crystal; space group; system; theory; remark; result; experimental value
CoIr; R-3m, No. 166; -; r²SCAN; -; "density of states within about 0.2 eV of the Fermi level 0.983 states/eV per atom; mean Fermi velocity 4.073 10⁵ m/s; spin polarisation near the Fermi level -27.22 %; largest spin moment on one atom 2.009 μB"; -
Ga2InAs3; Pmm2, No. 25; neutral Vac_Ga (site 2 of 3), vs. pure elements, 24 atoms/cell; PET-MAD-S 1.6+D3(BJ) (machine-learned potential); -; defect formation energy 3.6 eV; -
Ni2LaGeN; Cmcm, No. 63; -; PET-OMat-S (machine-learned potential); -; energy of formation -0.7 eV per atom; -
Ni2Mo; P6/mmm, No. 191; -; GAM; -; "density of states within about 0.2 eV of the Fermi level 0.914 states/eV per atom; mean Fermi velocity 3.779 10⁵ m/s"; -
MgY2CoO6; R-3; (11-20) surface, 5.4 Å film; r²SCAN+rVV10; -; largest spin moment on one atom 2.119 μB; -
kingstonite (Rh3S4); C2/m, No. 12; neutral Rh_S (site 2 of 4), 42-atom simulation cell; r²SCAN; -; density of states within about 0.4 eV of the Fermi level 0.307 states/eV per atom; -
MgZr3C2; P63/mmc; neutral Mg vacancy, 36-atom cell; HSE06; -; density of states within about 0.4 eV of the Fermi level 0.396 states/eV per atom; -
Ag6NbTa2; R-3m, No. 166; -; LDA; doubtful: it includes the strain energy of another functional's geometry; energy of mixing from NbAg2 and TaAg2 in the P6/mmm structure -0.166 meV/atom; -
PtCa2Sr; Pnma, No. 62; -; r²SCAN; -; "lattice constant a 7.952 Å; lattice constant b 9.772 Å; lattice constant c 6.655 Å"; -
Ta2SrBa3O9; P-3m1, No. 164; Ni_Ta, on 1 of 4 sublattice sites; PBEsol; -; substitution energy 9.8 eV; -
LaAu4AgGa2; R-3m; neutral La interstitial, 32-atom cell, from the pure elements; SOGGA11; doubtful: it includes the strain energy of another functional's geometry; defect formation energy 0.9 eV; -
Cd8S3Se3Te2; Pm, No. 6; neutral Se_S (site 1 of 2), 32-atom simulation cell; r²SCAN; -; "mean outward shift of the defect site's first shell of neighbours 0.086 Å; largest shift of a host atom 0.091 Å"; -
Al2InIr3; P4/mmm, No. 123; (110) facet, d_slab = 8.4 Å; MS1; -; density of states within about 0.2 eV of the Fermi level 0.568 states/eV per atom; -
In5GaP2Sb4; P1; Cd substituting for In (site 3 of 5), 1 in 10; r²SCAN; -; substitution energy 0.7 eV; -
Ti4C3Ge; P63/mmc; Hf substituting for Ti (6-fold site), 12.5% Hf; OFR2; -; density of states within about 0.4 eV of the Fermi level 0.284 states/eV per atom; -
Rb2Mn3S4; Ibam; neutral O interstitial, 36-atom cell; SOGGA11; not the ground state; "net spin moment of the cell 58 μB; largest spin moment on one atom 4.317 μB"; -
IrMg2Ca; Cmcm, No. 63; (001) facet, d_slab = 12.0 Å; HSE06; doubtful: it includes the strain energy of another functional's geometry; surface energy 0.9 J/m²; -
BaCdOS; P63mc; (11-20) surface, 10.4 Å film; HISS; -; electron affinity 2.0 eV; -
AuGa; Pnma; (100) surface, 6.1 Å film; PBEsol+D3; -; work function 4.4 eV; -
Cu2ZnSiS4; Pmn21; Sn substituting for Cu, 1 in 8; HSE06; -; "theoretical widest gap near the Fermi level 1.497 eV; theoretical gap between filled and empty levels 0.000 eV"; undoped Cu2ZnSiS4 (orthorhombic, wurtzite-derived, Pmn21): band gap = 3.25 eV
Ga2Rh5Ge; Pbam, No. 55; neutral Ga_Rh (next to 4 Ga, 1 Ge and 8 Rh), 32-atom simulation cell; PBEsol; -; density of states within about 0.4 eV of the Fermi level 0.505 states/eV per atom; -
Mg2Pt4Al3Ga; Pmm2; -; PET-MAD-S 1.6 (machine-learned potential); -; energy of mixing from MgPt2Ga2 and MgPt2Al2 in the Pmmn structure -0.211 meV/atom; -
Al3CuLa3Si2; P-62m, No. 189; -; PBEsol; -; density of states within about 0.4 eV of the Fermi level 0.478 states/eV per atom; -
La3Al2Sn2; Immm; (100) surface, 11.0 Å film; r²SCAN+SOC; -; work function 3.5 eV; -